{"formula": "Fe2Pt3Pd7", "sg": "C2/m", "case": "+5.4% shear strain between [010] and [100]", "xc": "hybrid DFT (HSE06)", "calculated electronic band gap [eV]": 0.0}
{"formula": "Ba2NiPtSe6", "sg": "P-3m1, No. 164", "xc": "WC", "DOS within ~0.2 eV of EF [states/eV per atom]": 0.397}